Simulation summary

compound; space group; case; method; work function [eV]
NbPd₃; P6₃/mmc; (0001) surface plane; DFT (r2SCAN); 4.8